Calculated properties

crystal  space group  case  functional  remark  result  measured
VMo3S7Se  Cm  -1% uniaxial strain along [001]  optB88-vdW  -  density of states within about 0.4 eV of the Fermi level 0.313 states/eV per atom  -
trigonal CrV2MoN4  P-3m1, No. 164  P-3m1 atomic arrangement with 9% mixed pairs  AM05  doubtful: it includes the strain energy of another functional's geometry  energy of formation -1.1 eV/atom  -
triclinic C10H8I2F2N2Pt  P-1, No. 2  pressure: 0.5 GPa  r2SCAN+rVV10  doubtful  hole mass (harmonic mean over directions) 2.232 m_e  -
orthorhombic RbScGaF7  Immm, No. 71  -  vdW-DF2  doubtful: it includes the strain energy of another functional's geometry  energy relative to the Amm2 order -7.933 meV/atom  -
SrPd2SnP  I4mm  -2.4% biaxial strain in the (001) plane  LDA  -  theoretical band gap 0.0 eV  -
trigonal CeAg3As2  P-3m1, No. 164  -  rMS-RPBEl  -  density of states within about 0.2 eV of the Fermi level 0.379 states/eV per atom; spin polarisation near the Fermi level 94.57 %; largest spin moment on one atom 0.920 μB  -
columbite TiO2  -  -  MS1  -  energy of formation -3.2 eV/atom  TiO2 (rutile, P42/mnm): formation enthalpy -944.75 kJ/mol (298.15 K, oxygen combustion calorimetry)
orthorhombic SeO2  P212121, No. 19  pressure: 1 GPa  r2SCAN0  -  theoretical smallest direct gap 5.924 eV  -